Computed values

| Compound | Case | Theory | Remark | C_Q(¹⁷O) [MHz] | Quadrupole asymmetry parameter η |
|---|---|---|---|---|---|
| low-density amorphous InGaZnO$_{4}$ (4.75 g/cm³) | O atom (bonded to 2 Ga and 1 Zn; 3.44 Å from the defect) at interstitial H (charge +1; as a hydroxyl; nearest metals Ga at 2.3 Å, Ga at 2.6 Å, In at 2.7 Å, Ga at 2.9 Å and Ga at 3.1 Å) | r²SCAN | such values missed their lab check; a learned potential made the glass; includes a lasting rearrangement of the glass | 4.79 | 0.59 |